Computed values

Task: estimate the GGA-PBEsol result for ZnPdO2 in Pmna (remark: doubtful: it includes the strain energy of another functional's geometry).
Answer: E_f -0.91 eV/atom

Task: estimate the PET-OMat-S+D3(BJ) (machine-learned potential) result for InGa5As3Bi3 in P3m1.
Answer: E_f -0.02 eV/atom